| Formula | Case | Method | Remark | Result |
|---|---|---|---|---|
| the gas-phase reaction Ti(NH2)(NMe2)3 → Ti(NMe2)3 + NH2 | - | PBE0-D3(BJ) | not checked against measurements | ΔH_diss(298 K) of the bond 363.9 kJ mol⁻¹; reaction entropy at 298 K and 1 bar 148 J/(mol K) |
| gaseous Ga(OMe) | name: methoxogallium | ωB97M-V without VV10//ωB97X-D3(BJ) | not checked against measurements | mean static electronic polarisability 7.76 Å^3 |